First-principles data

Formula, Space group, Case, Method, Remark, Result
"ZnEt2 adsorbed on bare Si0.5Ge0.5(100), with buckled dimers (p(2×2))", -, 0.82 intact molecules per nm², r2SCAN+rVV10, "this method missed its lab check; one random arrangement of the alloy; at best metastable, as a reacted form is lower in r2SCAN+rVV10", adsorption energy (negative if bound) -0.83 eV
neutral V atom interacting with a neutral Rh atom in vacuum, -, "lowest electronic state found, relative to the separated-atom limit", scalar-relativistic Hartree-Fock, not checked against measurements, interatomic potential at 0.6 Å 976.6 eV; interatomic potential at 0.7 Å 538.1 eV; interatomic potential at 0.8 Å 304.0 eV; interatomic potential at 0.9 Å 178.8 eV; interatomic potential at 1 Å 108.7 eV; interatomic potential at 1.1 Å 66.60 eV
gas-phase reaction Zr(CH3O)(MeCp)2(CH3) → Zr(cyclo[C(CH2)CHCHCHCH])(MeCp)(CH3) + CH3OH, -, -, PBE0-D3(BJ), -, "absolute value of the TS imaginary frequency 1153 cm-1; carbon-hydrogen distance in the activated complex (bond being broken) 1.515 Å; zirconium-oxygen distance in the activated complex (bond being broken) 2.241 Å; O–H distance in the transition state, forming bond 1.155 Å"
cubic Dy2O3, -, P-on-O substitution (P_O), DFT-r2SCAN, -, QTAIM charge of the P atom with the defect in the +5 charge state 2.31 e; QTAIM charge of the P atom with the defect in the +1 charge state -0.54 e; QTAIM charge of the P atom with the defect in the -1 charge state -1.65 e
monoclinic HfO2(-111) fluorinated to 18.3 F atoms/nm², -, "S atom (bonded to H and C, and to Hf of the surface) of intact adsorbed EtSH, θ = 0.76 nm⁻²", PBEsol ΔSCF on r2SCAN+rVV10 geometries, "not checked against measurements; the surface is metastable, as it has a lower form; a bond of the surface opens", ΔE_B(S 2p3/2) relative to S bound to H and C in C₂H₅SH(g) 0.56 eV
C impurity at the Sigma 3 (112) symmetric tilt boundary about [1-10] in bcc Mo, -, A = 0.73 nm² per solute, DFT-PBEsol, only its sign in r2SCAN was checked against measurements, "change in ideal work of separation per segregant atom, Rice-Wang thermodynamic model, segregant at its most favourable site on either fracture surface (negative if embrittling) -0.19 eV"
exit-channel complex of the gas-phase AlF3 + Zn(C2H5)2 → Al(C2H5)F2 + Zn(C2H5)F ligand exchange, -, multiplicity = 1, ωB97X-D3(BJ), -, r_Zn–F (bond formed during the reaction) 1.99 Å; Mayer bond order of the Zn–F bond formed in the reaction 0.35
NaCl-type MgO–BeO superlattice with (001) orientation, -, "alternating 7 and 1 cation planes, zero stress, space group P21", HSE06 on r2SCAN+rVV10 geometries, not checked against measurements; functionals give different space groups, calculated band gap 6.5 eV
gaseous LaMe, -, name: methyllanthanum, B2GP-PLYP-D3(BJ)//ωB97X-D3(BJ), "not checked against measurements; not a one-electron transition, so may not be a spectrum's first strong band", vertical ionisation energy (VIE) 5.49 eV
gas-phase reaction MoOBr → MoBr + O, -, -, PBE0-D3(BJ), not checked against measurements, enthalpy change for the reaction at 298 K 574.2 kJ mol⁻¹; ΔS at 298 K and 1 bar 119 J/(mol K)
amorphous In-Ga-Zn oxide (In:Ga:Zn = 2:1:1), -, "O atom (bonded to 3 In at 2.09 to 2.14 Å), defect-free, quenched sample 6", HSE06 on r2SCAN geometries, such values missed their lab check; a learned potential made the glass, oxygen-17 quadrupolar coupling C_Q 4.03 MHz
"hydroxylated MgO(111) with 13.1 bridging OH/nm², plus 6.6 adsorbed HF/nm²", -, "removal of one surface atom as MgF2(g), periodic surface cell, 0.92 nm² in area", RPBE//r2SCAN+rVV10, "not checked against measurements; a rebuilt layer, which a real surface needn't reach; an upper bound", "energy of removal at the most favourable site found, using surface ligands where any are needed 4.60 eV"
MoSi2-type ZnTi2, I4/mmm, structure optimized with r2SCAN, HSE06 + Boltzmann transport with a constant mean free path, not checked against measurements, "Δρ_⊥/ρ_0 (orbital, averaged over three axes, Bλ = 100 T·nm) 0.56 %; Δρ_⊥/ρ_0 (orbital, averaged over three axes, Bλ = 1000 T·nm) 24 %; longitudinal Lorentz-force magnetoresistance Δρ/ρ_0 (three-axis mean, B × mean free path = 100 T nm) 0.18 %; longitudinal Lorentz-force magnetoresistance Δρ/ρ_0 (three-axis mean, B × mean free path = 1000 T nm) 8.1 %"
neutral Ti atom interacting with a neutral Nb atom in vacuum, -, "lowest electronic state found, relative to the separated-atom limit", scalar-relativistic CCSD(T), not checked against measurements, interatomic potential at 0.9 Å 179.5 eV; interatomic potential at 1 Å 109.1 eV; interatomic potential at 1.1 Å 65.86 eV; interatomic potential at 1.2 Å 39.01 eV; interatomic potential at 1.3 Å 22.07 eV; interatomic potential at 1.4 Å 11.40 eV
low quartz (SiO2), -, "interstitial H next to a N-on-O substitution (H_i–N_O), charge -1, spin 1/2, about C1 symmetry, nucleus: H with 1 N at 1.08 Å, part of the defect and with the most spin", PBEsol on HSE06 geometries, this charge is never the stable one, ¹H isotropic hyperfine coupling constant 31.7 MHz; T(¹H) (A∥ = A_iso + 2T) 21.4 MHz; Voronoi spin population of the atom 0.239 electrons
neutral Ag atom interacting with a neutral Au atom in vacuum, -, lowest unrestricted SCF solution located, scalar-relativistic LDA, unlike r2SCAN's, excess of α over β electrons at an interatomic distance of 1.2 Å 0.00